Calculated properties

With vdW-DF2, we obtain for tetragonal TiWGe (P4/nmm) a density of states within about 0.2 eV of the Fermi level of 0.754 states/eV per atom.

Calculations on fluorite-type NiSi2 (-1.5% biaxial strain parallel to (001)) with PBEsol yield a lowest optical phonon at the zone centre (negative if imaginary) of 311.4 cm⁻¹.

Calculations on orthorhombic Au2Sn2Te3 (Cmce) with PBEsol yield an energy of formation of -0.15 eV per atom.

With PBEsol, we obtain for tetragonal SrPtMnGe2 (I-4m2) a net moment of 0.61 μB per atom.

With r²SCAN, we obtain for monoclinic ScBN2 (C2/m) (+2% uniaxial deformation along [100]) a lattice constant a of 11.37 Å, a lattice constant b of 2.695 Å, a lattice constant c of 5.430 Å, a density of 3.725 g/cm³, a mean distance to the nearest neighbour of 1.659 Å and a shortest distance from N to its first shell of neighbours of 1.420 Å.

Calculations on hexagonal KBaMo6Te6 (P-6) with PET-OMAD-S (machine-learned potential) yield a volume of 25.5 Å³ per atom.

Calculations on rhombohedral Pb3GeSi10 (R3m) with r²SCAN yield a density of 4.816 g/cm³, a mean distance to the nearest neighbour of 2.411 Å, a lattice constant a of 4.069 Å, a lattice constant c of 70.34 Å and a mean distance from the Pb site to its 4 nearest neighbours of 2.645 Å.

Calculations on KInS (Cmcm) with PBEsol (remark: without LO-TO splitting) yield a top optical phonon of 273 cm⁻¹.